First-principles data

face-centered cubic Ir, substitutional Sc (ScIr) by RPBE (remark: the same calculation in PBEsol missed its lab check) → relaxation volume 3.3 Å3, slope of the defect formation energy versus biaxial strain in the (111) plane (tensile positive) -101 meV/%, strain coefficient of the formation energy for uniaxial stress along [100], tension positive -30 meV/%
bixbyite In2O3 in Ia-3, Y on In's site next to a vacancy of In, in the lowest form on its migration path by PBEsol (remark: a rival form or path lies close; not checked against measurements) → relaxation volume in charge state -3 with the Fermi level at the valence band maximum 12.0 Å3, relaxation volume of the defect with charge -3, electron chemical potential at the CBM -3.9 Å3
diamond cubic Si, substitutional Re (ReSi), lowest-energy configuration for each charge state by r2SCAN → relaxation volume in charge state -1 with the Fermi level at the valence band maximum 0.3 Å3, relaxation volume of the defect with charge -1, electron chemical potential at the CBM 3.2 Å3, strain derivative of the defect formation energy, dE_f/dε, for biaxial tension in the (001) plane, q = -1, EF at the VBM -3 meV/%, first derivative of the defect formation energy with respect to tensile strain, [110] uniaxial stress, q = -1, Fermi level pinned at the top of the valence band -1 meV/%
4H-CSi in No. 186, F-vacancy pair (FC–VC), lowest-energy configuration for each charge state by HSE06 (remark: not checked against measurements) → defect relaxation volume for q = 0 3.9 Å3, slope of the defect formation energy versus biaxial strain in the (001) plane (tensile positive) for charge state 0 -65 meV/%, dE_f/dε for uniaxial stress ∥ [100] (ε > 0 in tension, q = 0, min. over orientations) -126 meV/%, rate of change of the formation energy with uniaxial-stress tensile strain along [100], q = 0, highest value over orientations 47 meV/%
monoclinic O2Zr, F-Si pair (FO–SiZr), lowest-energy configuration for each charge state by HSE06 (remark: not checked against measurements) → relaxation volume in charge state -1 with the Fermi level at the valence band maximum 7.7 Å3, relaxation volume of the defect with charge -1, electron chemical potential at the CBM 8.2 Å3, strain derivative of the defect formation energy, dE_f/dε, for biaxial tension in the (001) plane, q = -1, EF at the VBM -103 meV/%, first derivative of the defect formation energy with respect to tensile strain, [100] uniaxial stress, q = -1, Fermi level pinned at the top of the valence band -100 meV/%
Al2Cu in No. 140, migration of the Br interstitial, at the highest saddle for diffusion along [001], Br next to 5 Al, host Al displaced off the lattice sites by r2SCAN (remark: rough, from a coarse k-mesh) → relaxation volume 34.1 Å3
α-Al2O3, substitutional As impurity at the Al site (AsAl), lowest-energy configuration for each charge state by HSE06 (remark: not checked against measurements) → relaxation volume in charge state +2 with the Fermi level at the valence band maximum 2.6 Å3, relaxation volume of the defect with charge +2, electron chemical potential at the CBM 19.0 Å3, strain derivative of the defect formation energy, dE_f/dε, for biaxial tension in the (001) plane, q = +2, EF at the VBM 102 meV/%, first derivative of the defect formation energy with respect to tensile strain, [100] uniaxial stress, q = +2, Fermi level pinned at the top of the valence band 36 meV/%
rutile SnO2 in P42/mnm, P on O's site, in its lowest form at each charge by r2SCAN (remark: the same atoms are lower as another defect; a doubtful state; not checked against measurements) → relaxation volume in charge state +3 with the Fermi level at the valence band maximum 25.3 Å3, relaxation volume of the defect with charge +3, electron chemical potential at the CBM 51.0 Å3, strain derivative of the defect formation energy, dE_f/dε, for biaxial tension in the (001) plane, q = +3, EF at the VBM -413 meV/%, rate of change of the formation energy with uniaxial-stress tensile strain along [100], q = +3, Fermi energy at the valence band edge, lowest value over orientations -100 meV/%, maximum strain derivative of the defect formation energy over orientations, uniaxial tension along [100], charge state +3, Fermi level at the VBM -65 meV/%
3C-GaP, substitutional Si impurity at the Ga site (SiGa), lowest-energy configuration for each charge state by r2SCAN (remark: not checked against measurements) → relaxation volume in charge state +1 with the Fermi level at the valence band maximum -2.6 Å3, relaxation volume of the defect with charge +1, electron chemical potential at the CBM -5.6 Å3, strain derivative of the defect formation energy, dE_f/dε, for biaxial tension in the (001) plane, q = +1, EF at the VBM 16 meV/%, first derivative of the defect formation energy with respect to tensile strain, [110] uniaxial stress, q = +1, Fermi level pinned at the top of the valence band 8 meV/%
RuAl in Pm-3m, P migration by the interstitial mechanism, at the highest saddle for diffusion in three dimensions, P next to 2 Al and 4 Ru, host Al displaced off the lattice sites by r2SCAN (remark: rough, from a coarse k-mesh) → relaxation volume 20.3 Å3
polar orthorhombic HfO2 in No. 29, interstitial F (F_i), in the most stable geometry along its diffusion pathway by HSE06 (remark: not checked against measurements) → relaxation volume in charge state -1 with the Fermi level at the valence band maximum 6.4 Å3, relaxation volume of the defect with charge -1, electron chemical potential at the CBM 5.0 Å3
zircon-type O4SiZr, vacancy on the Si sublattice (VSi), lowest-energy configuration for each charge state by HSEsol (remark: the same atoms are lower as another defect; a doubtful state; not checked against measurements) → defect relaxation volume for q = 0 3.9 Å3
β-N4Si3, substitutional Ag impurity at the Si site (AgSi), lowest-energy configuration for each charge state by DD-r²SCAN (remark: not checked against measurements) → relaxation volume in charge state -3 with the Fermi level at the valence band maximum 16.6 Å3, relaxation volume of the defect with charge -3, electron chemical potential at the CBM 9.9 Å3, strain derivative of the defect formation energy, dE_f/dε, for biaxial tension in the (001) plane, q = -3, EF at the VBM -386 meV/%, rate of change of the formation energy with uniaxial-stress tensile strain along [100], q = -3, Fermi energy at the valence band edge, lowest value over orientations -168 meV/%, maximum strain derivative of the defect formation energy over orientations, uniaxial tension along [100], charge state -3, Fermi level at the VBM -6 meV/%
zincite (OZn), substitutional Ru impurity at the Zn site (RuZn), lowest-energy configuration for each charge state by HSEsol (remark: not checked against measurements) → relaxation volume in charge state +2 with the Fermi level at the valence band maximum 9.7 Å3, relaxation volume of the defect with charge +2, electron chemical potential at the CBM 14.4 Å3, strain derivative of the defect formation energy, dE_f/dε, for biaxial tension in the (001) plane, q = +2, EF at the VBM -168 meV/%, first derivative of the defect formation energy with respect to tensile strain, [100] uniaxial stress, q = +2, Fermi level pinned at the top of the valence band -46 meV/%
sinoite (N2OSi2), vacancy-H pair (V_O–H_i), lowest-energy configuration for each charge state by DD-r²SCAN (remark: not checked against measurements) → relaxation volume in charge state -1 with the Fermi level at the valence band maximum -4.0 Å3, relaxation volume of the defect with charge -1, electron chemical potential at the CBM -14.1 Å3, strain derivative of the defect formation energy, dE_f/dε, for biaxial tension in the (001) plane, q = -1, EF at the VBM 140 meV/%, first derivative of the defect formation energy with respect to tensile strain, [100] uniaxial stress, q = -1, Fermi level pinned at the top of the valence band 97 meV/%
α-quartz O2Si in No. 154, vacancy-H pair (V_O–H_i), lowest-energy configuration for each charge state by HSE06 (remark: not checked against measurements) → relaxation volume in charge state +1 with the Fermi level at the valence band maximum -9.4 Å3, relaxation volume of the defect with charge +1, electron chemical potential at the CBM 7.5 Å3, strain derivative of the defect formation energy, dE_f/dε, for biaxial tension in the (001) plane, q = +1, EF at the VBM 29 meV/%, rate of change of the formation energy with uniaxial-stress tensile strain along [100], q = +1, Fermi energy at the valence band edge, lowest value over orientations -13 meV/%, maximum strain derivative of the defect formation energy over orientations, uniaxial tension along [100], charge state +1, Fermi level at the VBM 48 meV/%
Ru in No. 194, interstitial F (F_i), F at its preferred site, with 4 Ru in its coordination shell by r2SCAN (remark: rough, from a coarse k-mesh) → relaxation volume 13.5 Å3
wurtzite AlN in P63mc, interstitial H next to interstitial H, in its lowest form at each charge by r2SCAN (remark: the pair may not be bound; not checked against measurements) → relaxation volume in charge state +2 with the Fermi level at the valence band maximum 9.5 Å3, relaxation volume of the defect with charge +2, electron chemical potential at the CBM 23.0 Å3, strain derivative of the defect formation energy, dE_f/dε, for biaxial tension in the (001) plane, q = +2, EF at the VBM 13 meV/%, rate of change of the formation energy with uniaxial-stress tensile strain along [100], q = +2, Fermi energy at the valence band edge, lowest value over orientations -13 meV/%, maximum strain derivative of the defect formation energy over orientations, uniaxial tension along [100], charge state +2, Fermi level at the VBM 13 meV/%
Al2Au in No. 225, interstitial Cl (Cl_i), other low-energy Cl position, neighbors Al ×2 and Au ×2, 1.67 Å to the nearest regular Al lattice site, off-site host Al by r2SCAN (remark: rough, from a coarse k-mesh) → relaxation volume 25.1 Å3
rock-salt MgO, N-vacancy pair (NO–VMg), lowest-energy configuration for each charge state by HSE06 (remark: not checked against measurements) → relaxation volume in charge state -2 with the Fermi level at the valence band maximum 7.4 Å3, relaxation volume of the defect with charge -2, electron chemical potential at the CBM -13.3 Å3
Ni2Al3 in P-3m1, Cu on Ni's site by r2SCAN → Ω_rel (supercell size: 180 sites) 2.3 Å3, shortest defect–Al distance 2.46 Å, net atomic charge of the Cu defect atom from Bader analysis -2.04 e
wurtzite GaN, Ga interstitial (Ga_i), lowest-energy configuration for each charge state by r2SCAN (remark: not checked against measurements) → relaxation volume in charge state +1 with the Fermi level at the valence band maximum 20.2 Å3, relaxation volume of the defect with charge +1, electron chemical potential at the CBM 25.9 Å3, strain derivative of the defect formation energy, dE_f/dε, for biaxial tension in the (001) plane, q = +1, EF at the VBM -198 meV/%, rate of change of the formation energy with uniaxial-stress tensile strain along [100], q = +1, Fermi energy at the valence band edge, lowest value over orientations -111 meV/%, maximum strain derivative of the defect formation energy over orientations, uniaxial tension along [100], charge state +1, Fermi level at the VBM -45 meV/%
diamond-cubic Ge in No. 227, interstitial Na (Na_i), in the most stable geometry along its diffusion pathway by HSE06 (remark: the same calculation in r2SCAN missed its lab check) → relaxation volume in charge state +1 with the Fermi level at the valence band maximum 17.3 Å3, relaxation volume of the defect with charge +1, electron chemical potential at the CBM 25.4 Å3
C in Fd-3m, S on C's site, in its lowest form at each charge by DD-r²SCAN → relaxation volume in charge state +2 with the Fermi level at the valence band maximum 7.6 Å3, relaxation volume of the defect with charge +2, electron chemical potential at the CBM 9.3 Å3, strain derivative of the defect formation energy, dE_f/dε, for biaxial tension in the (001) plane, q = +2, EF at the VBM -397 meV/%, first derivative of the defect formation energy with respect to tensile strain, [110] uniaxial stress, q = +2, Fermi level pinned at the top of the valence band -196 meV/%